YScSb2 in P-3m1 / optB86b-vdW (remark: doubtful) / density of electronic states g(E) within roughly 0.4 eV on either side of the Fermi level 0.240 states/eV per atom